DFT results

[optB88-vdW//r2SCAN+rVV10] bare (110) face of molybdenum, reaction [C4H4N]* + MoCl5 → Cl* + [C4H4N]MoCl4* at a full inhibitor layer of pyrrole (bound by pyrrole → C4H4N* + ½ H2; 4.6 per nm²), 1.54 nm² supercell (remark: not checked against measurements; an unconfirmed saddle; the adsorbed precursor is ionized, so this holds only at about one per cell): activation barrier (from the adsorbed state) = 1.49 eV
[optB88-vdW//r2SCAN+rVV10] amorphous Si₂N₂O (1.7 NH₂/nm², 3.4 OH/nm², 3.4 NH/nm²), reaction O-H* + PH2(tBu) → O-PH(tBu)* + H2 (PH2(tBu) = (tert-butyl)phosphine), 1.18 nm² supercell (remark: r2SCAN+rVV10 missed its lab check on barriers; its edge-sharing tetrahedra may be unusually reactive; one patch of a glass that a learned potential made; the slab has a lower form): activation barrier (from the adsorbed state) = 2.45 eV, transition-state energy (relative to the separated reactants) = 1.81 eV
[r2SCAN+rVV10] Si(001)-(2×1), bare except at the reaction site, reaction Br* + H* → HBr(g) (recombinative desorption) at the two atoms of one dimer (Ge-Br and Ge-H), 2.36 nm² surface cell (remark: this method missed its lab check on barriers; no saddle was found): activation barrier = 2.16 eV
[HSE06-D3(BJ)//r2SCAN+rVV10] amorphous Si3N4 with 4.3 NH2 and 4.3 NH per nm², reaction [C2H3O2]* + Hf(NEtMe)4 → NEtMe* + [C2H3O2]Hf(NEtMe)3 (Hf(NEtMe)4 = tetrakis(ethylmethylamido)hafnium) at a full inhibitor layer of acetic acid (bound by AcOH + NH2* → C2H3O2* + NH3; 4.3 per nm²), 1.16 nm² cell (remark: not checked against measurements; crowded by its periodic images; from a constrained structure, not a true saddle; its edge-sharing tetrahedra may be unusually reactive; one patch of a glass that a learned potential made; the slab has a lower form): activation barrier (from the adsorbed state) = 2.89 eV
[RPBE//r2SCAN+rVV10] noncrystalline SiO₂ surface with 4.1 OH per 100 Å², etch step (*O)3SiF + H2O(g) + H2O(g) → (*O)2SiF(OH) + *OH + H2O(g) (H2O breaking the Si-O back bond, with a second H2O as the proton's relay), site: Si, initial bonds: F 1.58 Å, O 1.60 Å, O 1.61 Å, O 1.63 Å, bond broken: 1.61 Å, cell area: 1.45 nm² (remark: r2SCAN+rVV10 missed its lab check on barriers; a higher saddle may lie on the way; one patch of a glass that a learned potential made; one site of one small amorphous model; other bonds change too; the reference surface relaxed to a lower form; the surface is metastable, as it has a lower form): activation barrier (from the adsorbed state) = 0.90 eV, transition-state energy (relative to the separated reactants) = 0.45 eV, reverse barrier (from the adsorbed products) = 1.85 eV
[ωB97M-V//r2SCAN+rVV10] hydroxylated monoclinic ZrO2(-111), with 4.5 bridging OH per nm², reaction Hf(OtBu)4 → Hf(OtBu)3* + OtBu* (Hf(OtBu)4 = tetrakis(tert-butoxo)hafnium), 1.33 nm² cell (remark: r2SCAN+rVV10 missed its lab check on barriers; a lower path may exist; crowded by its periodic images; includes a rearrangement of the surface; the saddle may be that of another motion): activation barrier (from the adsorbed state) = 1.05 eV
[ωB97M-V//r2SCAN+rVV10] amorphous HfO2 with 6.7 OH per nm², reaction O-H* + Ta(NMe2)5 → O-Ta(NMe2)4* + HNMe2 (first ligand exchange), 1.19 nm² cell (remark: r2SCAN+rVV10 missed its lab check on barriers; a barrierless path may exist; a more strongly bound state lies off this path; one patch of a glass that a learned potential made): activation barrier (from the adsorbed state) = 0.19 eV
[HSE06-D3(BJ)//r2SCAN+rVV10] clean (001) surface of silicon with 2×1 periodicity, reaction BH3(g) → BH2* + H* (dissociative adsorption) at neighbouring atoms of two dimers in one row (bare Si and bare Si), 2.36 nm² surface cell (remark: r2SCAN+rVV10 missed its lab check on barriers; a higher saddle may lie on the way; the path was followed in a higher electronic state; the saddle covers only a later part of the step): activation barrier (from the adsorbed state) = 0.81 eV, transition-state energy (relative to the separated reactants) = -1.32 eV, reverse barrier = 0.63 eV